formula; symmetry; case; functional; remark; result; measured
tetragonal arsenic(V) oxide; -; -; r2SCAN; -; "calculated density 4.43 g cm⁻³; energy relative to competing phases -141 meV per atom; energy of cohesion 4.01 eV atom⁻¹"; "As2O5 (P212121): cohesive energy 4.32 eV per atom; As2O5 (phase not stated): density 4.32 g/cm³ (described as amorphous powder)"
MgCoAl4; Cmcm, no. 63; (111) facet; r2SCAN; -; γ_surf 1.28 J/m2; -
PbBiSe2F; P4/nmm; (001) surface; r2SCAN+rVV10; -; E_vac − E_VBM 5.47 eV; -
PrCrGe3; P6_3/mmc, no. 194; -; r2SCAN; -; "shear modulus μ 53 GPa; Young's modulus 130 GPa"; -
Sc8OsV7O32; I-4; -; r2SCAN; -; cell volume per atom 10.5 Å³/atom; -
ferric sulfide; Cc, no. 9; -; r2SCAN+rVV10; -; "calculated density 3.33 g cm⁻³; energy of cohesion 4.26 eV atom⁻¹"; Fe2S3 (phase not stated): density 4.3 g/cm³ (given as specific gravity)
CrVO4-type thallium(III) phosphate; -; (112) facet; DD-RSH-CAM, as a correction to r2SCAN+rVV10; -; "ionization energy (IE) calculated with the DD-RSH-CAM hybrid functional 10.38 eV; electron affinity χ calculated with DD-RSH-CAM 6.25 eV"; -
Y12Cu5In; Immm, no. 71; (111) facet; r2SCAN; -; γ_surf 1.16 J/m2; -
HfZnAl; Imma; (100) surface; r2SCAN; -; vacuum work function 4.27 eV; -
Pr3AsS5Cl2; Cc, no. 9; (010) facet; r2SCAN+rVV10; "a learned potential puts a cut that couldn't be used 0.07 J/m² lower; 4f levels left out"; "semilocal EA 3.35 eV; semilocal ionisation potential IP = E_vac − E_V 5.87 eV"; -
AcNbO4; I4_1/a, no. 88; -; r2SCAN; -; cell volume per atom 15.3 Å³/atom; -
LaZnC; C2/m; -; r2SCAN; -; "calculated density 5.88 g cm⁻³; energy relative to competing phases 26 meV per atom; energy of cohesion 4.67 eV atom⁻¹; electronic density of states at the Fermi level N(E_F) 0.76 per eV per atom"; -